Computed values

When the gas-phase reaction ZnEtCl → ZnEt + Cl is calculated with a collision-limit estimate on r2SCAN-D4//PBE0-D3(BJ) (remark: not checked against measurements), the log10(k∞,max/s⁻¹) at 200 °C is -32.6, the log10(k∞,max/s⁻¹) at 300 °C is -24.0 and the log10(k∞,max/s⁻¹) at 400 °C is -17.9. We ran a collision-limit estimate on PBE0-D3(BJ) on the gas-phase reaction B(NMe2)(OH)2 → B(NMe2)(OH) + OH (remark: not checked against measurements) and found that its log10(k∞,max/s⁻¹) at 200 °C is -45.3, its log10(k∞,max/s⁻¹) at 300 °C is -34.1 and its log10(k∞,max/s⁻¹) at 400 °C is -26.3. When the gas-phase reaction Rh(MeCp)(CO)2 → Rh(CO)2 + MeCp is calculated with a collision-limit estimate on PBE0-D3(BJ) (remark: not checked against measurements), the log10(k∞,max/s⁻¹) at 200 °C is -18.4, the log10(k∞,max/s⁻¹) at 300 °C is -11.6 and the log10(k∞,max/s⁻¹) at 400 °C is -6.8. We ran a collision-limit estimate on PBE0-D3(BJ) on the gas-phase reaction Y(NHtBu)3 → Y(NHtBu)2 + NHtBu (remark: not checked against measurements) and found that its log10(k∞,max/s⁻¹) at 200 °C is -19.7, its log10(k∞,max/s⁻¹) at 300 °C is -12.5 and its log10(k∞,max/s⁻¹) at 400 °C is -7.5. We ran a collision-limit estimate on CCSD(T)//PBE0-D3(BJ) on the gas-phase reaction Lu(OMe)3 → Lu(OMe)2 + OMe (remark: not checked against measurements) and found that its log10(k∞,max/s⁻¹) at 200 °C is -31.8, its log10(k∞,max/s⁻¹) at 300 °C is -23.2 and its log10(k∞,max/s⁻¹) at 400 °C is -17.1. When the gas-phase reaction [SbF3]2 → 2 SbF3 is calculated with a collision-limit estimate on ωB97M-V//PBE0-D3(BJ) (remark: not checked against measurements; the dimer is a loose pair), the log10(k∞,max/s⁻¹) at 200 °C is 12.2. When the gas-phase reaction Ni(dmp)2 → Ni(dmp) + dmp (dmp: 3-dimethylaminopropyl) is calculated with a collision-limit estimate on r2SCAN-D4//PBE0-D3(BJ) (remark: not checked against measurements), the log10(k∞,max/s⁻¹) at 200 °C is -11.5, the log10(k∞,max/s⁻¹) at 300 °C is -5.5 and the log10(k∞,max/s⁻¹) at 400 °C is -1.3. When the gas-phase reaction TeMe(hmds) → TeMe + hmds (hmds: bis(trimethylsilyl)amido) is calculated with a collision-limit estimate on CCSD(T)//PBE0-D3(BJ) (remark: not checked against measurements; spin-orbit coupling is treated only roughly), the log10(k∞,max/s⁻¹) at 200 °C is -7.4, the log10(k∞,max/s⁻¹) at 300 °C is -2.6 and the log10(k∞,max/s⁻¹) at 400 °C is 0.7. We ran a collision-limit estimate on r2SCAN-D4//PBE0-D3(BJ) on the gas-phase reaction BiH2(SMe) → BiH2 + SMe (remark: not checked against measurements) and found that its log10(k∞,max/s⁻¹) at 200 °C is -4.4, its log10(k∞,max/s⁻¹) at 300 °C is -0.6 and its log10(k∞,max/s⁻¹) at 400 °C is 2.1. When the gas-phase reaction ZnFCl → ZnCl + F is calculated with a collision-limit estimate on CCSD(T)//PBE0-D3(BJ) (remark: not checked against measurements), the log10(k∞,max/s⁻¹) at 200 °C is -39.4, the log10(k∞,max/s⁻¹) at 300 °C is -29.6 and the log10(k∞,max/s⁻¹) at 400 °C is -22.7. We ran a collision-limit estimate on ωB97M(2)//PBE0-D3(BJ) on the gas-phase reaction GaF(OH)2 → Ga(OH)2 + F (remark: not checked against measurements) and found that its log10(k∞,max/s⁻¹) at 200 °C is -40.2, its log10(k∞,max/s⁻¹) at 300 °C is -30.2 and its log10(k∞,max/s⁻¹) at 400 °C is -23.2. We ran a collision-limit estimate on ωB97M-V//PBE0-D3(BJ) on the gas-phase reaction GeMe3 → GeMe2 + Me (remark: not checked against measurements; a structure keeps a stray imaginary mode) and found that its log10(k∞,max/s⁻¹) at 200 °C is -4.3, its log10(k∞,max/s⁻¹) at 300 °C is -0.5 and its log10(k∞,max/s⁻¹) at 400 °C is 2.2. When the gas-phase reaction [Ta(OEt)5]2 → 2 Ta(OEt)5 is calculated with a collision-limit estimate on ωB97M(2)//PBE0-D3(BJ) (remark: not checked against measurements), the log10(k∞,max/s⁻¹) at 200 °C is 2.3, the log10(k∞,max/s⁻¹) at 300 °C is 5.7 and the log10(k∞,max/s⁻¹) at 400 °C is 8.0. We ran a collision-limit estimate on PBE0-D3(BJ) on the gas-phase reaction V(iBu)Cl3 → VCl3 + iBu (remark: not checked against measurements) and found that its log10(k∞,max/s⁻¹) at 200 °C is 1.8, its log10(k∞,max/s⁻¹) at 300 °C is 5.0 and its log10(k∞,max/s⁻¹) at 400 °C is 7.2. When the gas-phase reaction Ta(SiCl3)Cl4 → TaCl4 + SiCl3 is calculated with a collision-limit estimate on PBE0-D3(BJ) (remark: not checked against measurements), the log10(k∞,max/s⁻¹) at 200 °C is -0.9, the log10(k∞,max/s⁻¹) at 300 °C is 2.6 and the log10(k∞,max/s⁻¹) at 400 °C is 5.1. When the gas-phase reaction GeH2Et2 → GeHEt2 + H is calculated with a collision-limit estimate on ωB97M-V//PBE0-D3(BJ) (remark: not checked against measurements), the log10(k∞,max/s⁻¹) at 200 °C is -21.9, the log10(k∞,max/s⁻¹) at 300 °C is -15.1 and the log10(k∞,max/s⁻¹) at 400 °C is -10.3.